DFT results

According to rVV10, Pd4Se2Te5S [P1] (remark: doubtful: the cell and its end members may not have kept one structure) has a mixing enthalpy with respect to P21 Pd2SeS3 and P21 Pd2SeTe3 of 14.90 meV atom⁻¹. According to r²SCAN+rVV10, Pd2SeTeS2 [P1] (remark: doubtful: it includes the strain energy of another functional's geometry) has a mixing enthalpy with respect to P21 Pd2SeS3 and P21 Pd2SeTe3 of 29.45 meV atom⁻¹.